Crystal  Symmetry  Method  Result
Ti2MnPt2CuGa2  P-4m2  DFT-r2SCAN  maximum integrated spin magnetization within an atomic sphere 3.53 μB
stage-1 EuC6  -  DFT-r2SCAN  maximum integrated spin magnetization within an atomic sphere 6.79 μB
Zr3FePd12  P4/mmm  DFT-r2SCAN  maximum integrated spin magnetization within an atomic sphere 3.67 μB
FeClF6  P21  r2SCAN+U+rVV10  maximum integrated spin magnetization within an atomic sphere 4.06 μB; mean spin-splitting energy over the uppermost 1 eV of the occupied bands 0.035 eV; average spin splitting in the lowest 1 eV of unoccupied states 0.014 eV; min E(other magnetic orders) − min E(altermagnetic orders) 0.0 meV per magnetic atom
Cs3Pb2CuF9  C2/m  r2SCAN+U  maximum integrated spin magnetization within an atomic sphere 0.79 μB
Hf4CoPd  P4/mcc  DFT-r2SCAN  maximum integrated spin magnetization within an atomic sphere 0.32 μB
K2MnF6  Fm-3m  r2SCAN+U  maximum integrated spin magnetization within an atomic sphere 2.50 μB
Ca2MnNi4As3  P-4m2  DFT-r2SCAN  maximum integrated spin magnetization within an atomic sphere 3.71 μB